Simulation summary

We ran r2SCAN+rVV10 with HSE06 band edges on Fm-3m ScN(100) on Fd-3m Ag2MoO4(110) and found that its Ev(ScN) - Ev(Ag2MoO4) is 1.38 eV and its Ec(ScN) - Ec(Ag2MoO4) is -1.19 eV.
We ran r2SCAN+rVV10 with HSE06 band edges on Cu3PSe4(110) grown on ScAlN2(010) [wurtzite (10-10)] and found that its Ev(Cu3PSe4) - Ev(ScAlN2) is 1.23 eV and its Ec(Cu3PSe4) - Ec(ScAlN2) is -1.91 eV.
When Bi4Si3O12(110) grown on IrF3(10-14) is calculated with r2SCAN+rVV10 with HSE06 band edges, the Ev(Bi4Si3O12) - Ev(IrF3) is -1.18 eV.
We ran r2SCAN+rVV10 with HSE06 band edges on Cu3TaS4(100) grown on ZnAl2Se4(001) and found that its Ev(Cu3TaS4) - Ev(ZnAl2Se4) is -0.57 eV and its Ec(Cu3TaS4) - Ec(ZnAl2Se4) is -0.96 eV.
We ran r2SCAN+rVV10 with HSE06 band edges on ZrSe2(0001) grown on RbLaS2(0001) and found that its Ev(ZrSe2) - Ev(RbLaS2) is -0.14 eV and its Ec(ZrSe2) - Ec(RbLaS2) is -2.73 eV.
We ran r2SCAN+rVV10 with HSE06 band edges on I-42d MgGeAs2(110) on P-4m2 AlGaAs2(112) [zincblende (110)], fit 2 (remark: not checked against measurements) and found that its Ev(MgGeAs2) - Ev(AlGaAs2) is -0.05 eV and its Ec(MgGeAs2) - Ec(AlGaAs2) is -0.29 eV.
We ran r2SCAN+rVV10 with HSE06 band edges on t-ZrO2(001) grown on ferroelectric orthorhombic HfO2(100) and found that its Ev(ZrO2) - Ev(HfO2) is -0.22 eV and its Ec(ZrO2) - Ec(HfO2) is -0.57 eV.
We ran r2SCAN+rVV10 with HSE06 band edges on HfS2(0001) grown on Pr2O2Se(0001) (remark: 4f levels left out) and found that its Ev(HfS2) - Ev(Pr2O2Se) is -1.06 eV and its Ec(HfS2) - Ec(Pr2O2Se) is -2.22 eV.
When ZnTiO3(0001) grown on ZrCl2(0001) is calculated with r2SCAN+rVV10 with HSE06 band edges, the Ev(ZnTiO3) - Ev(ZrCl2) is -2.77 eV and the Ec(ZnTiO3) - Ec(ZrCl2) is 0.63 eV.
When ZnSnAs2(100) grown on cubic CdSe(100), coincidence cell 3 is calculated with r2SCAN+rVV10 with HSE06 band edges (remark: not checked against measurements), the Ev(ZnSnAs2) - Ev(CdSe) is 0.62 eV and the Ec(ZnSnAs2) - Ec(CdSe) is -0.13 eV.
When hexagonal CdS(10-10) grown on Ca4As2O(101) is calculated with r2SCAN+rVV10 with HSE06 band edges, the Ev(CdS) - Ev(Ca4As2O) is -1.12 eV and the Ec(CdS) - Ec(Ca4As2O) is -0.79 eV.
We ran r2SCAN+rVV10 with HSE06 band edges on Mg2PN3(100) grown on BeO(0001)A and found that its Ev(Mg2PN3) - Ev(BeO) is 3.25 eV and its Ec(Mg2PN3) - Ec(BeO) is -1.19 eV.
We ran r2SCAN+rVV10 with HSE06 band edges on HfSe3(001) grown on Si2N2O(110) and found that its Ev(HfSe3) - Ev(Si2N2O) is 1.43 eV and its Ec(HfSe3) - Ec(Si2N2O) is -4.39 eV.
When Ba2SnO4(001) grown on InGaSb2(001) [zincblende (100)] is calculated with r2SCAN+rVV10 with HSE06 band edges, the Ev(Ba2SnO4) - Ev(InGaSb2) is -2.82 eV and the Ec(Ba2SnO4) - Ec(InGaSb2) is 1.48 eV.
When SiC(110) (F-43m) grown on Si2N2O(110) is calculated with r2SCAN+rVV10 with HSE06 band edges, the Ev(SiC) - Ev(Si2N2O) is 1.42 eV and the Ec(SiC) - Ec(Si2N2O) is -3.01 eV.
When Pnnm OsP2(101) on F-43m TiPtGe(100) is calculated with r2SCAN+rVV10 with HSE06 band edges, the Ev(OsP2) - Ev(TiPtGe) is -0.16 eV and the Ec(OsP2) - Ec(TiPtGe) is -0.28 eV.
We ran r2SCAN+rVV10 with HSE06 band edges on Sr3P2O8(0001) grown on Y2MoO6(110) and found that its Ev(Sr3P2O8) - Ev(Y2MoO6) is -0.46 eV and its Ec(Sr3P2O8) - Ec(Y2MoO6) is 3.75 eV.
We ran r2SCAN+rVV10 with HSE06 band edges on AlSb(110) grown on InAs(110) and found that its Ev(AlSb) - Ev(InAs) is 0.19 eV. As measured, the interface of AlSb with InAs has a valence band offset of 0.18 eV (in size, film, strained InAs grown on AlSb, X-ray photoemission spectroscopy).
When Ag2GeS3(100) grown on MgTe2(110) is calculated with r2SCAN+rVV10 with HSE06 band edges, the Ev(Ag2GeS3) - Ev(MgTe2) is -0.75 eV and the Ec(Ag2GeS3) - Ec(MgTe2) is -0.87 eV.
We ran r2SCAN+rVV10 with HSE06 band edges on Cs2TeCl6(111) grown on CdCl2(0001) and found that its Ev(Cs2TeCl6) - Ev(CdCl2) is 2.18 eV and its Ec(Cs2TeCl6) - Ec(CdCl2) is 0.51 eV.
We ran r2SCAN+rVV10 with dielectric-dependent hybrid r2SCAN band edges on AgAlS2(110) grown on MgSiAs2(110) (remark: not checked against measurements) and found that its Ev(AgAlS2) - Ev(MgSiAs2) is -1.40 eV and its Ec(AgAlS2) - Ec(MgSiAs2) is 0.43 eV.
We ran r2SCAN+rVV10 with HSE06 band edges on SnO(001) grown on CdO(100) and found that its Ev(SnO) - Ev(CdO) is 0.89 eV and its Ec(SnO) - Ec(CdO) is 0.25 eV.
When F-43m GaSb(110) on F-43m CdSe(110), fit 2 is calculated with r2SCAN+rVV10 (remark: this method missed its lab check), the Ev(GaSb) - Ev(CdSe) is 1.39 eV and the Ec(GaSb) - Ec(CdSe) is 0.76 eV.
When ZnFe2O4(100) grown on Sr3Sn2O7(100) is calculated with r2SCAN+rVV10 with HSE06 band edges, the Ev(ZnFe2O4) - Ev(Sr3Sn2O7) is 0.05 eV and the Ec(ZnFe2O4) - Ec(Sr3Sn2O7) is -1.19 eV.
When Cu2CdSiSe4(010) grown on hexagonal CdS(10-10) is calculated with r2SCAN+rVV10 with HSE06 band edges, the Ev(Cu2CdSiSe4) - Ev(CdS) is 0.75 eV and the Ec(Cu2CdSiSe4) - Ec(CdS) is 0.13 eV.
When Fm-3m PbS(100) on I4/mmm Ca4As2O(001) is calculated with r2SCAN+rVV10 with HSE06 band edges, the Ev(PbS) - Ev(Ca4As2O) is 0.37 eV.
We ran r2SCAN+rVV10 with HSE06 band edges on Pnma LaGaO3(110) on P63/mmc WSe2(0001) and found that its Ev(LaGaO3) - Ev(WSe2) is -2.04 eV and its Ec(LaGaO3) - Ec(WSe2) is 2.05 eV.
We ran r2SCAN+rVV10 with HSE06 band edges on cubic HfO2(111) grown on HgI2(001) and found that its Ev(HfO2) - Ev(HgI2) is -1.15 eV and its Ec(HfO2) - Ec(HgI2) is 2.51 eV.
We ran r2SCAN+rVV10 with HSE06 band edges on I4/mmm K2HgO2(001) on Fm-3m RbH(100) and found that its Ev(K2HgO2) - Ev(RbH) is -0.15 eV and its Ec(K2HgO2) - Ec(RbH) is -0.77 eV.
We ran r2SCAN+rVV10 with HSE06 band edges on LuVO4(110) grown on SrSe(100) and found that its Ev(LuVO4) - Ev(SrSe) is -3.25 eV and its Ec(LuVO4) - Ec(SrSe) is -1.77 eV.
When Cmcm BaPdS2(110) on P42/nmc HfO2(101) is calculated with r2SCAN+rVV10 with HSE06 band edges, the Ev(BaPdS2) - Ev(HfO2) is 3.02 eV and the Ec(BaPdS2) - Ec(HfO2) is -2.08 eV.
When P63/mmc MoS2(0001) on I4/mcm KN3(112) is calculated with r2SCAN+rVV10 with HSE06 band edges, the Ev(MoS2) - Ev(KN3) is 0.10 eV and the Ec(MoS2) - Ec(KN3) is -3.97 eV.